Computed values

| compound | functional | remark | result |
|---|---|---|---|
| trigonal La₂O₃(0001)/La₂O₂Se(0001) | r²SCAN+rVV10 with HSE06 band edges | - | valence band offset of La₂O₃ with respect to La₂O₂Se -1.49 eV; conduction band offset of La₂O₃ with respect to La₂O₂Se 0.522 eV |
| PtIn₂(111)/BeS(111)A, lattice match 2 | r²SCAN+rVV10 | this method failed a lab check: work of separation | interface separation energy 0.467 J/m² |
| TaC(100)/Hf₂Si(001), lattice match 2 | r²SCAN+rVV10 | - | interface separation energy 3.25 J/m²; closest atomic contact across the interface 2.35 Å; interfacial contact potential -0.657 eV |
| Fm-3m LiBr(100) on Amm2 BaTiO3(100) | r²SCAN+rVV10 with HSE06 band edges | - | valence band offset of LiBr with respect to BaTiO₃ 1.70 eV; conduction band offset of LiBr with respect to BaTiO₃ 4.31 eV |
| Te(101̄0)/HfSiO₄(100) | r²SCAN+rVV10 with HSE06 band edges | - | valence band offset of Te with respect to HfSiO₄ 3.59 eV; conduction band offset of Te with respect to HfSiO₄ -3.29 eV |
| ScB₂(0001)/4H SiC(0001)A, lattice match 2 | r²SCAN+rVV10 | this method failed a lab check: work of separation | interface separation energy 4.71 J/m² |
| μ-phase Ta₆Ni₇ | r²SCAN | - | largest atomic magnetic moment 0.50 μB; spontaneous magnetization 0.00 T; unsigned degree of spin polarisation at E_F 0.00 %; FM stabilisation energy against the most favourable competing order -4 meV per magnetic atom |
| WO₃(001)/Ta₃N₅(110) | r²SCAN+rVV10 with HSE06 band edges | - | valence band offset of WO₃ with respect to Ta₃N₅ -1.90 eV; conduction band offset of WO₃ with respect to Ta₃N₅ -2.47 eV |